Simulation summary

crystal  system  theory  remark  result
amorphous Al2O3 with 7.2 OH per nm²  In atom (in C2H6In; bonded to 2 C, and to 2 O of the surface) of the adsorbed product of the step O-H* + InMe3 → O-InMe2* + CH4, coverage 0.90 per nm²  PBEsol ΔSCF on r2SCAN+rVV10 geometries  not checked against measurements; one small patch, and a learned potential made the glass; the surface is metastable, as it has a lower form; the product may have lower forms  In 3d5/2 core-level shift vs. In bonded to 3 C in gas-phase TMIn -0.38 eV
zinc-blende SiC  substitutional Pt impurity at the Si site (Pt$_\text{Si}$), 3C polytype, charge 0, spin 1, about Cs symmetry, nucleus: C with 3 Si at 1.85 to 1.89 Å and 1 Pt at 2.04 Å, 2.04 Å from the atom with the most spin  HSE06  the ground state is unsure  smallest-magnitude principal value of the ¹³C hyperfine tensor -1.59 MHz; intermediate-magnitude principal value of the ¹³C hyperfine tensor 3.27 MHz; principal ¹³C hyperfine coupling constant of largest magnitude 21.4 MHz; core contribution to A$_{iso}$(¹³C) -9.13 MHz